compound & functional & result \\
\hline
1:1:1 Br/Cl/NC-terminated Si(111) surface (ε = +1%) & HSE & IP 6.94 eV; electron affinity 5.89 eV \\
(111) face of diamond strained by −1% with two-thirds of its sites occupied by fluorine and one-third by hydrogen & HSE & IP 7.24 eV; electron affinity 1.91 eV \\
fluorine-functionalized (111) Si face of cubic (3C) SiC at a strain of −0.5% & VASP (HSE06) & IP 9.16 eV \\
C-face 3C-SiC(111) terminated with 2/3 H and 1/3 Cl under +2% strain & VASP (HSE06) & IP 6.00 eV; electron affinity 3.88 eV \\
Si(111) terminated with 2/3 OH and 1/3 H under −1.7% strain & VASP (HSE06) & IP 4.74 eV; electron affinity 3.74 eV \\
C-face 3C-SiC(111) terminated with 2/3 ML CN and 1/3 ML P under −3% strain & HSE & IP 10.7 eV; electron affinity 8.75 eV \\
1:1:1 Br/CH$_3$/H-terminated Si(111) surface (ε = −2%) & VASP (HSE06) & IP 4.95 eV; electron affinity 4.00 eV \\
diamond (111) terminated with 2/3 H and 1/3 OH & VASP (HSE06) & IP 4.53 eV; electron affinity -0.781 eV \\